First-principles data

[hybrid DFT (HSE06)] AgPO3 (space group Fd-3m, cubic): computed lowest direct band-gap energy E_dir = 2.195 eV